Computed values

According to r2SCAN+rVV10, Co2TaWTe2 (space group R3m) has a density of 9.77 g/cm³, an energy above competing phases of 196 meV/atom, a cohesive energy of 5.35 eV/atom and a states at Fermi level of 0.42 per eV per atom. At the PBE level, tetragonal Cu2Hf5Ir13 (space group P4/mmm) shows a density of 18.88 g/cm³, an energy above competing phases of 9 meV/atom, a cohesive energy of 7.42 eV/atom and a states at Fermi level of 0.62 per eV per atom. At the r2SCAN+rVV10 level, RbRuOF4 (space group P21/m) shows a density of 4.39 g/cm³, an energy above competing phases of -6 meV/atom and a cohesive energy of 4.23 eV/atom. At the r²SCAN level, HfRe (space group Pm-3m) shows a density of 17.45 g/cm³, an energy above competing phases of 16 meV/atom, a cohesive energy of 7.29 eV/atom and a states at Fermi level of 0.66 per eV per atom. At the r²SCAN level, tetragonal Mn5Rh4Te5 (space group I-4) shows a density of 7.80 g/cm³, a cohesive energy of 3.96 eV/atom and a states at Fermi level of 0.33 per eV per atom. According to r²SCAN, cubic Mn2S4Zn (space group Fd-3m) has a density of 3.90 g/cm³, an energy above competing phases of 39 meV/atom, a cohesive energy of 3.72 eV/atom and a states at Fermi level of 0.43 per eV per atom. At the r2SCAN+rVV10 level, monoclinic At6CeCs2 (space group C2/m) shows a density of 6.25 g/cm³ and an energy above competing phases of -1 meV/atom. At the r²SCAN level, trigonal Ag3KS2 (space group P-3m1) shows a density of 4.31 g/cm³, an energy above competing phases of 31 meV/atom and a cohesive energy of 3.04 eV/atom.